With r²SCAN+rVV10, we obtain for the band of the Hf-O stretch of OH bonded to Hf (mixed with the motion of the slab's own bonds; the highest in wavenumber of 3 such; one mode per cell) at the reacting site before the step Hf-O-H* + SiCl4 → Hf-O-SiCl3* + HCl (earlier: HfCl4 binds at O-H and loses Cl as HCl, then H2O replaces the grafted group's Cl with OH, releasing HCl (three times)) on (101) surface of α-cristobalite SiO₂ with 4.9 Q³ silanols/nm² (supercell cross-section 1.6 nm²) (remark: less sure, as it couples to atoms that were held) a share of the assigned vibration in the band of 66 %.

With r²SCAN+rVV10, we obtain for the band of the twist of CH2 bonded to C and N (3 modes per cell) at the reacting site after the step Si-H* + Hf(NEtMe)4 → Si-Hf(NEtMe)3* + HNEtMe on hydrogen-terminated silicon (111) with one hydrogen atom on every surface atom (supercell cross-section 1.2 nm²) (remark: the product may have lower forms) a share of the assigned vibration in the band of 60 %.